crystalline Zr<sub>3</sub>TiN<sub>4</sub> on an a-Al<sub>2</sub>O<sub>3</sub> substrate
functional: DFT-r2SCAN
remark: a learned potential made the glass; this method failed its lab check
effective work function: 2.967 eV

crystalline TaN on an a-ZrO<sub>2</sub> substrate
functional: DFT-r2SCAN
remark: a learned potential made the glass; this method failed its lab check
effective work function: 4.258 eV

Tl<sub>3</sub>Ir on an a-HfO<sub>2</sub> substrate
functional: DFT-r2SCAN
remark: a learned potential made the glass; this method failed a lab check: effective work function on HfO₂
effective work function: 3.856 eV

largely disordered Hf<sub>3</sub>Rh on an a-ZrO<sub>2</sub> substrate, with 7 interfacial O atoms per nm²
functional: DFT-r2SCAN
remark: a learned potential made the glass; this method failed its lab check
effective work function: 3.456 eV

Pd<sub>3</sub>Rh on an a-HfO<sub>2</sub> substrate
functional: DFT-r2SCAN
remark: a learned potential made the glass; this method failed a lab check: effective work function on HfO₂
effective work function: 4.948 eV

MoSb on an a-SiO<sub>2</sub> substrate
functional: DFT-r2SCAN
remark: a learned potential made the glass
effective work function: 4.439 eV
vacuum work function of the separated metal slab: 4.464 eV
unrelaxed work of adhesion: 0.023 J/m2

crystalline TaN on an a-HfSiO<sub>4</sub> substrate
functional: DFT-r2SCAN
remark: a learned potential made the glass; this method failed its lab check
effective work function: 4.915 eV

crystalline Mo<sub>3</sub>Tl on an a-HfO<sub>2</sub> substrate, with 7 interfacial O atoms per nm²
functional: DFT-r2SCAN
remark: a learned potential made the glass; this method failed its lab check
effective work function: 4.736 eV

SnZn on amorphous ZrO2
functional: DFT-r2SCAN
remark: a learned potential made the glass; this method failed a lab check: effective work function on HfO₂
effective work function: 4.036 eV

largely disordered BeTa on an a-HfO<sub>2</sub> substrate, with 2 interfacial O atoms per nm²
functional: DFT-r2SCAN
remark: a learned potential made the glass; this method failed its lab check
effective work function: 3.853 eV

largely disordered IrSc on an a-ZrO<sub>2</sub> substrate, with 4.5 interfacial O atoms per nm²
functional: DFT-r2SCAN
remark: a learned potential made the glass; this method failed its lab check
effective work function: 3.606 eV

crystalline Ta3Sc on amorphous ZrO2 with 4.5 O/nm² between them
functional: DFT-r2SCAN
remark: a learned potential made the glass; this method failed its lab check
effective work function: 3.627 eV

largely disordered OsZr on an a-ZrO<sub>2</sub> substrate, with 7 interfacial O atoms per nm²
functional: DFT-r2SCAN
remark: a learned potential made the glass; this method failed its lab check
effective work function: 3.698 eV

crystalline Hf<sub>3</sub>Au on an a-Al<sub>2</sub>O<sub>3</sub> substrate
functional: DFT-r2SCAN
remark: a learned potential made the glass; this method failed its lab check
effective work function: 3.477 eV

MoTi on an a-Al<sub>2</sub>O<sub>3</sub> substrate
functional: DFT-r2SCAN
remark: a learned potential made the glass; this method failed a lab check: effective work function on HfO₂
effective work function: 3.806 eV

crystalline Zr<sub>3</sub>TiC<sub>4</sub> on an a-ZrO<sub>2</sub> substrate, with 7 interfacial O atoms per nm²
functional: DFT-r2SCAN
remark: a learned potential made the glass; this method failed its lab check
effective work function: 3.646 eV